rev-vdW-DF2 run on Sc3Hf2ZrRu3Ir3 (#44) finished: average DOS within approximately ±0.4 eV of the Fermi level = 0.341 states/eV per atom
vdW-DF-cx run on Pt4SiGe3 (#25) finished: average DOS within approximately ±0.2 eV of the Fermi level = 0.858 states/eV per atom
HSE run on Mg2PbH6 (#162) finished: computed smallest valence-to-conduction band gap at the same k-point = 2.315 eV, Hill shear modulus = 22.14 GPa, isotropic Young's modulus in the Voigt–Reuss–Hill (VRH) scheme = 56.55 GPa, elastic constant C11 = 79.39 GPa, elastic constant C12 = 30.39 GPa, elastic constant C13 = 28.40 GPa
HSE run on Y4SnPTe2 (#74) finished: E_f = -1.44 eV atom⁻¹
r²SCAN run on Ni2CoAl3 (P3m1) finished: magnetization M = 0.30 μ_B/atom
GGA-PBEsol run on PbVS3 (#36), spins alternating (001) planes finished: magnetization M = 0.00 μ_B/atom
r²SCAN run on Cd3Hg3Se5Te (#12) finished: average DOS within approximately ±0.4 eV of the Fermi level = 0.303 states/eV per atom
r²SCAN run on Ta3Co4Ge2Si2 (Immm) finished: computed energy gap = 0.00 eV
SCAN run on Rb2CuRhF6 (#225) (remark: doubtful) finished: hole conductivity effective mass (directional harmonic mean) = 1.558 m_e
r²SCAN run on Ni5InP (#123) finished: elastic constant C33 = 295.6 GPa, elastic constant C44 = 80.80 GPa, Poisson's ratio from the Hill-averaged bulk and shear moduli = 0.310, isotropic aggregate V_P = 5.891 km s⁻¹, polycrystalline shear wave velocity = 3.089 km s⁻¹, elastic-constant Debye temperature T_D = 447.6 K
HSE run on In4Ga3P3As4 (#160), at 3 GPa finished: average volume per atom = 24.0 Å^3/atom
GW (G₀W₀@PBE) run on half-Heusler YNiBi (F-43m), -2% biaxial strain in the (001) plane finished: computed energy gap = 0.60 eV
GGA-PBEsol run on Sn2BAs (#63) finished: average volume per atom = 19.8 Å^3/atom
r²SCAN run on SrPdIn (Pnma) finished: E_f = -0.73 eV atom⁻¹
rSCAN run on V2Re7 (#164) (remark: doubtful: it includes the strain energy of another functional's geometry) finished: E_f = -0.09 eV atom⁻¹
r²SCAN run on Al10N8AsP (C222) finished: average volume per atom = 12.1 Å^3/atom
r²SCAN run on ZrMoNi2Si4 (#99) finished: average volume per atom = 14.0 Å^3/atom
GGA-PBEsol run on Co5Ag3 (#156), spins ferromagnetic finished: average volume per atom = 12.9 Å^3/atom
LDA run on Sr2Ni3Ag4 (#69) (remark: doubtful: it includes the strain energy of another functional's geometry) finished: E_f = -0.02 eV atom⁻¹
SevenNet-l3i5 (machine-learned potential) run on NaLi2WF6 (#148) finished: softest optical mode frequency at q = 0 (negative if unstable) = 88.94 cm⁻¹
r²SCAN run on D019 MoCo3 (P63/mmc) finished: computed energy gap = 0.00 eV
GGA-PBEsol run on FePt2Zn (P4/mmm), -1.2% biaxial strain in the (001) plane finished: magnetization M = 0.85 μ_B/atom
r²SCAN run on PtCuPTe2 (#36), +2% biaxial strain in the (100) plane finished: distance from tellurium to the furthest atom in its first coordination sphere = 2.741 Å, out-of-plane strain normal to (100) = -1.717 %
GGA-PBEsol run on TiNiCo2 (P4/mmm), at 7.5 GPa finished: length of lattice vector a = 3.513 Å, lattice constant c = 3.494 Å, mass density = 8.642 g/cm^3, avg. NN distance r_NN = 2.477 Å, shortest Co–X distance (X in the first shell) = 2.477 Å, distance from cobalt to the furthest atom in its first coordination sphere = 2.484 Å